DFT (r2SCAN) gives the interface between NiAl and CdSe(10-10) an interfacial energy of 1.27 J m⁻².

DFT (r2SCAN) gives CaIn on amorphous Al2O3 (remark: a learned potential made the glass) a work function of the separated electrode of 2.76 eV and a work of adhesion W<sub>ad</sub> for rigid separation of 2.30 J m⁻².

HSE06 + SOC gives a GaAs<sub>0.875</sub>Sb<sub>0.125</sub>/GaAs heterostructure, strained to GaAs (110) a ΔE<sub>c</sub> (second layer relative to the first layer) of 0.00553 eV, a ΔE<sub>v</sub> (first layer relative to the second layer) of 0.225 eV, a calculated band gap E<sub>g</sub> of the first layer of 1.07 eV and a calculated band gap E<sub>g</sub> of the second layer of 1.30 eV.

r2SCAN+rVV10 gives Hf<sub>2</sub>S(10-10) (P6<sub>3</sub>/mmc)/BeTe(110) (F-43m) (remark: this method failed a lab check: work of separation) a work of separation of 0.724 J m⁻².